DFT results

Ti2Te3 [C2/m] was studied in DFT (PBEsol), where its cell volume per atom equals 23.4 Å³/atom. Tl2RuCl2Br4 [C2/m] was studied in r2SCAN meta-GGA, where its cell volume per atom equals 29.2 Å³/atom. Within BEEF-vdW, HfZrCl4Br4 [P2] is found to have a cell volume per atom of 33.9 Å³/atom. Within r2SCAN meta-GGA, La2Ni2Pd4B [I4/mmm] is found to have a cell volume per atom of 16.5 Å³/atom. In6AlGa3P10 [C2] was studied in HSE06 hybrid DFT, where its cell volume per atom equals 23.4 Å³/atom. Zn3SSeTe [Imm2] was studied in r²SCAN+D3(BJ), where its cell volume per atom equals 23.1 Å³/atom. Ba2SnAl [Cm] was studied in DFT (PBEsol), where its cell volume per atom equals 41.5 Å³/atom. Within DFT (PBEsol), NbW2 [P-3m1] is found to have a cell volume per atom of 16.2 Å³/atom. LaYMo2O8 [I-4m2] was studied in DFT (PBEsol), where its cell volume per atom equals 15.0 Å³/atom. Within r2SCAN meta-GGA, Ti2ZnO [Cmcm] is found to have a cell volume per atom of 12.5 Å³/atom. Within MACE-MPA-0 (machine-learned potential), TiV6Mn2 [C2/m] is found to have a cell volume per atom of 13.0 Å³/atom. In2Al2AsSb3 [P1] was studied in HSE06 hybrid DFT, where its cell volume per atom equals 30.3 Å³/atom. Au2AlGaS4 [I222] was studied in r²SCAN+D3(BJ), where its cell volume per atom equals 21.3 Å³/atom. Fr2Se3 [Cmc2_1] was studied in DFT (PBEsol), where its cell volume per atom equals 37.6 Å³/atom. Within DFT (PBEsol), La2Co2B3C [P1] is found to have a cell volume per atom of 14.2 Å³/atom. strontium orthogermanate [I4/mmm] was studied in N12, where its cell volume per atom equals 12.8 Å³/atom. MgSc7Rh2Ag6 [I4mm] was studied in r²SCAN+rVV10, where its cell volume per atom equals 18.6 Å³/atom. Within MEAM (force field), Co3Pt [I4/mmm] is found to have a cell volume per atom of 12.5 Å³/atom. PtNiAl3 [P3m1] was studied in r2SCAN meta-GGA, where its cell volume per atom equals 14.8 Å³/atom. ScHfIr2 [Cmmm] was studied in HSE06 hybrid DFT, where its cell volume per atom equals 17.0 Å³/atom. Within EAM (force field), TiCoAl [I4mm] (remark: doubtful: it relaxed to a cell whose proportions differ from the given one's by over 8%) is found to have a cell volume per atom of 15.0 Å³/atom. Within PET-MAD-S 1.6 (machine-learned potential), Sr3Ca3SnSi2 [P-62c] is found to have a cell volume per atom of 31.8 Å³/atom. Nb2Co3Al [P6_3/mmc] was studied in HSE06 hybrid DFT, where its cell volume per atom equals 12.8 Å³/atom. Within MACE-MPA-0+D3(BJ) (machine-learned potential), Ge3As2P [C2/m] is found to have a cell volume per atom of 22.2 Å³/atom. HfZrTi2Te6 [Pm] was studied in PET-OMat-S (machine-learned potential), where its cell volume per atom equals 26.6 Å³/atom. InAl4As2Sb3 [Cm] was studied in DFT (PBEsol), where its cell volume per atom equals 27.4 Å³/atom. Within PET-OMat-S (machine-learned potential), Hf5TaFe4 [P4/mmm] is found to have a cell volume per atom of 16.3 Å³/atom. Within MACE-MPA-0 (machine-learned potential), SiSn [P4_322] is found to have a cell volume per atom of 27.4 Å³/atom. CsHgBrI2 [P2_1/m] was studied in MACE-MPA-0 (machine-learned potential), where its cell volume per atom equals 51.3 Å³/atom. Within DFT (PBEsol), CoNi2Al2 [R-3m] is found to have a cell volume per atom of 11.6 Å³/atom. Within r2SCAN meta-GGA, BaAgAlGe2 [I-4m2] is found to have a cell volume per atom of 22.6 Å³/atom. Within r²SCAN+D3(BJ), Ti4SbN2S [P-6m2] is found to have a cell volume per atom of 13.1 Å³/atom.